First-principles data

MACE-MPA-0 (machine-learned potential) predicts that ordered Cd0.5Hg0.5S0.25Se0.75 (space group P3m1) (remark: without LO-TO splitting) has a top optical phonon of 242 cm⁻¹.

LDA gives linzhiite (FeSi2) (-1.6% biaxial strain in the (001) plane) (remark: without LO-TO splitting) a top optical phonon of 560 cm⁻¹.

HSE06 gives MgTiIr2 (space group Fm-3m) a theoretical smallest direct gap of 0.575 eV.

MS1 gives MgCu2Sn (space group P4/mmm) (remark: doubtful) a mean Fermi velocity of 10.70 10⁵ m/s.

r2SCAN predicts that ordered Mg0.5Hg0.5S0.5Se0.25Te0.25 (space group Cm) has an energy of formation of -0.80 eV per atom.

PET-OMat-S (machine-learned potential) predicts that CrC (space group Fm-3m) (+0.8% biaxial strain in the (110) plane) has an energy relative to the unstrained cell of 2.027 meV/atom and a mean in-plane stress, positive in tension of 4.692 GPa.

HISS gives Sr2Au2InAg (space group P1) a theoretical band gap of 0.00 eV.

HSE06+BSE predicts that rhombohedral LaGaO3 (+1.2% biaxial strain in the (0001) plane) has a refractive index at 589 nm with excitons of 2.189.